Simulation summary

MACE-MPA-0 (machine-learned potential) gives TaNi6Sb [P4/mmm] a mean atomic volume of 12.7 A^3/atom.
When Sb (amorphous) is measured, the band gap is 0.1 eV. HSE06 gives face-centered cubic antimony a calculated band gap of 0.00 eV.
rev-vdW-DF2 gives AlAsSiS [P3m1] (+1% biaxial strain in the (0001) plane) a mean atomic volume of 22.9 A^3/atom.
MACE-MPA-0 (machine-learned potential) gives Ba2SrGaO [No. 123] a bulk modulus B of 32 GPa.
HSE06 predicts that Ti2ZrSe2Te4 [No. 156] ((0001)-plane biaxial strain: -1.6%) has a density of states within about 0.2 eV of the Fermi energy of 0.184 states/eV per atom.
HSE06 predicts that Fe4Pt6CoNi [P4/mmm] (at 6 GPa) has a density of states within about 0.4 eV of the Fermi energy of 0.404 states/eV per atom, a spin polarisation near the Fermi level of -46.33 % and a maximum local spin moment of 3.431 μ_B.
PBEsol gives Y4Si2SeS [No. 160] a density of states within about 0.4 eV of the Fermi energy of 0.479 states/eV per atom.
PBEsol predicts that Ba2PtO2F2 [I4/mmm] (-3.6% biaxial strain in the (110) plane) has a mean atomic volume of 16.2 A^3/atom.